Calculated properties

According to DFT-r2SCAN, substitutional Cl on the O site in amorphous In-Ga-O (In:Ga = 1:5) (charge -1, as a chloride ion, with two electrons trapped near it, with Cl bonded to Ga at 2.41 Å, Ga at 2.43 Å) (remark: a learned potential made the glass; in a larger cell the conduction band may take its electrons) has a highest harmonic wavenumber of the defect's atoms, with the host held of 286 cm-1 and a Bader charge of that Cl of -0.68 e.
According to DFT-r2SCAN, a-InGaZnO4 with interstitial O (charge -2, as an oxide ion, with O bonded to Ga at 1.98 Å, Ga at 2.12 Å, In at 2.12 Å, In at 2.36 Å) (remark: a learned potential made the glass) has a highest harmonic wavenumber of the defect's atoms, with the host held of 572 cm-1 and a Bader charge of that O of -1.33 e.
According to DFT-r2SCAN, the F_O defect in a-In-Ga-Zn-O with a cation ratio of In:Ga:Zn = 4:1:1 (charge +1, as a fluoride ion, with F bonded to In at 2.26 Å, In at 2.30 Å, In at 2.30 Å, In at 2.31 Å) (remark: a learned potential made the glass) has a highest harmonic wavenumber of the defect's atoms, with the host held of 354 cm-1 and a Bader charge of that F of -0.80 e.
At the DFT-r2SCAN level, the F_O defect in a-In-Ga-Zn-O with a cation ratio of In:Ga:Zn = 1:1:4 (charge -1, as a fluoride ion, with two electrons trapped near it, with F bonded to Zn at 2.07 Å, Zn at 2.11 Å, Zn at 2.29 Å) (remark: a learned potential made the glass; in a larger cell the conduction band may take its electrons) shows a highest harmonic wavenumber of the defect's atoms, with the host held of 305 cm-1 and a Bader charge of that F of -0.82 e.
At the DFT-r2SCAN level, F on O's site in amorphous In-Zn oxide (In:Zn = 1:1) (charge +1, as a fluoride ion, with F bonded to Zn at 2.00 Å, In at 2.12 Å, Zn at 2.24 Å) (remark: a learned potential made the glass) shows a highest harmonic wavenumber of the defect's atoms, with the host held of 414 cm-1 and a Bader charge of that F of -0.78 e.
According to DFT-r2SCAN, interstitial F in amorphous Ga-Zn-O with an Ga/Zn atomic ratio of 1/5 (charge state -1, fluoride ion, F–Zn bond lengths 1.98 and 2.05 Å) (remark: a learned potential made the glass) has a highest harmonic wavenumber of the defect's atoms, with the host held of 356 cm-1 and a Bader charge of that F of -0.80 e.
According to DFT-r2SCAN, a-In2O3 with interstitial F (charge state -1, fluoride ion, F–In bond lengths 2.15 and 2.19 Å) (remark: a learned potential made the glass) has a highest harmonic wavenumber of the defect's atoms, with the host held of 364 cm-1 and a Bader charge of that F of -0.80 e.
At the DFT-r2SCAN level, substitutional F on the O site in amorphous Ga-Zn-O (Ga:Zn = 1:1) (charge -1, as a fluoride ion, with two electrons trapped near it, with F bonded to Ga at 1.83 Å) (remark: a learned potential made the glass) shows a highest harmonic wavenumber of the defect's atoms, with the host held of 465 cm-1 and a Bader charge of that F of -0.80 e.
According to DFT-r2SCAN, interstitial F in amorphous In-Ga-O with an In/Ga atomic ratio of 3/1 (charge -1, as a fluoride ion, with F bonded to Ga at 2.02 Å, In at 2.22 Å, Ga at 2.33 Å) (remark: a learned potential made the glass) has a highest harmonic wavenumber of the defect's atoms, with the host held of 383 cm-1 and a Bader charge of that F of -0.82 e.
According to DFT-r2SCAN, the F_O defect in a-In-Ga-Zn-O with a cation ratio of In:Ga:Zn = 10:1:1 (charge state +1, fluoride ion, F–In bond lengths 2.25, 2.29 and 2.31 Å) (remark: a learned potential made the glass) has a highest harmonic wavenumber of the defect's atoms, with the host held of 343 cm-1 and a Bader charge of that F of -0.80 e.
At the DFT-r2SCAN level, O at an interstitial site in amorphous In-Ga-Zn oxide (In:Ga:Zn = 1:3:2 at. ratio) (charge -2, as an oxide ion, with O bonded to Zn at 1.96 Å, In at 2.01 Å, In at 2.17 Å) (remark: a learned potential made the glass) shows a highest harmonic wavenumber of the defect's atoms, with the host held of 618 cm-1 and a Bader charge of that O of -1.29 e.
According to DFT-r2SCAN, an interstitial H2O (molecular or as 2 OH) in a-In-Ga-Zn-O with In:Ga:Zn = 2:1:2 (charge 0, as two hydroxyls, with O bonded to In at 2.10 Å, In at 2.12 Å, and O bonded to Zn at 2.06 Å, Zn at 2.16 Å, In at 2.32 Å) (remark: a learned potential made the glass) has a highest harmonic wavenumber of the defect's atoms, with the host held of 3534 cm-1 and a mean Bader charge of that O of -1.27 e.
At the DFT-r2SCAN level, substitutional F on the O site in amorphous In-Zn-O (In:Zn = 2:1) (charge state +1, fluoride ion, F–In bond lengths 2.20, 2.28 and 2.34 Å) (remark: a learned potential made the glass) shows a highest harmonic wavenumber of the defect's atoms, with the host held of 378 cm-1 and a Bader charge of that F of -0.81 e.
According to DFT-r2SCAN, substitutional Cl at the O site in amorphous Ga2O3 (charge -1, as a chloride ion, with two electrons trapped near it, with Cl bonded to Ga at 2.20 Å, Ga at 2.38 Å, Ga at 2.50 Å, Ga at 2.52 Å) (remark: a learned potential made the glass) has a highest harmonic wavenumber of the defect's atoms, with the host held of 373 cm-1 and a Bader charge of that Cl of -0.64 e.
At the DFT-r2SCAN level, the Cl_O defect in a-In-Ga-Zn-O with a cation ratio of In:Ga:Zn = 1:3:6 (charge +1, as a chloride ion, with Cl bonded to Ga at 2.38 Å, Zn at 2.46 Å, Zn at 2.56 Å, Zn at 2.64 Å) (remark: a learned potential made the glass) shows a highest harmonic wavenumber of the defect's atoms, with the host held of 270 cm-1 and a Bader charge of that Cl of -0.66 e.
According to DFT-r2SCAN, the Cl_O defect in a-In-Ga-Zn-O with a cation ratio of In:Ga:Zn = 2:3:1 (charge +1, as a chloride ion, with Cl bonded to Ga at 2.28 Å, In at 2.43 Å) (remark: a learned potential made the glass) has a highest harmonic wavenumber of the defect's atoms, with the host held of 307 cm-1 and a Bader charge of that Cl of -0.62 e.
According to DFT-r2SCAN, Cl at an interstitial site in amorphous In-Ga-Zn oxide (In:Ga:Zn = 1:2:1 at. ratio) (charge -1, as a chloride ion, with Cl bonded to Zn at 2.31 Å, In at 2.96 Å, In at 2.99 Å) (remark: a learned potential made the glass) has a highest harmonic wavenumber of the defect's atoms, with the host held of 245 cm-1 and a Bader charge of that Cl of -0.70 e.
At the DFT-r2SCAN level, interstitial Cl in amorphous In-Zn-O with an In/Zn atomic ratio of 5/1 (charge -1, as a chloride ion, with Cl bonded to In at 2.48 Å, Zn at 2.78 Å, In at 2.83 Å) (remark: a learned potential made the glass) shows a highest harmonic wavenumber of the defect's atoms, with the host held of 246 cm-1 and a Bader charge of that Cl of -0.67 e.
According to DFT-r2SCAN, interstitial O in amorphous In-Zn oxide (In:Zn = 1:3) (charge -2, as an oxide ion, with O bonded to Zn at 1.95 Å, Zn at 2.00 Å, Zn at 2.13 Å, In at 2.19 Å) (remark: a learned potential made the glass) has a highest harmonic wavenumber of the defect's atoms, with the host held of 477 cm-1 and a Bader charge of that O of -1.28 e.
At the DFT-r2SCAN level, the F_O defect in a-In-Ga-Zn-O with a cation ratio of In:Ga:Zn = 2:1:1 (charge +1, as a fluoride ion, with F bonded to In at 2.22 Å, In at 2.30 Å, In at 2.39 Å, Zn at 2.46 Å) (remark: a learned potential made the glass) shows a highest harmonic wavenumber of the defect's atoms, with the host held of 321 cm-1 and a Bader charge of that F of -0.81 e.
At the DFT-r2SCAN level, O at an interstitial site in amorphous In-Ga-Zn oxide (In:Ga:Zn = 5:1:6 at. ratio) (charge -2, as an oxide ion, with O bonded to Ga at 1.96 Å, Zn at 2.00 Å, In at 2.17 Å, In at 2.22 Å) (remark: a learned potential made the glass) shows a highest harmonic wavenumber of the defect's atoms, with the host held of 568 cm-1 and a Bader charge of that O of -1.29 e.
According to DFT-r2SCAN, Cl on O's site in amorphous In-Ga-Zn oxide (In:Ga:Zn = 1:1:2) (charge -1, as a chloride ion, with two electrons trapped near it, with Cl bonded to In at 2.54 Å, Zn at 2.56 Å, In at 2.62 Å) (remark: a learned potential made the glass; in a larger cell the conduction band may take its electrons) has a highest harmonic wavenumber of the defect's atoms, with the host held of 230 cm-1 and a Bader charge of that Cl of -0.66 e.
According to DFT-r2SCAN, the F_O defect in a-In-Ga-Zn-O with a cation ratio of In:Ga:Zn = 3:2:1 (charge -1, as a fluoride ion, with two electrons trapped near it, with F bonded to Ga at 1.94 Å, Ga at 2.05 Å, In at 2.45 Å) (remark: a learned potential made the glass; in a larger cell the conduction band may take its electrons) has a highest harmonic wavenumber of the defect's atoms, with the host held of 409 cm-1 and a Bader charge of that F of -0.82 e.
According to DFT-r2SCAN, substitutional F on the O site in amorphous In-Ga-O (In:Ga = 2:1) (charge -1, as a fluoride ion, with two electrons trapped near it, with F bonded to Ga at 2.01 Å, In at 2.26 Å) (remark: a learned potential made the glass; in a larger cell the conduction band may take its electrons) has a highest harmonic wavenumber of the defect's atoms, with the host held of 358 cm-1 and a Bader charge of that F of -0.81 e.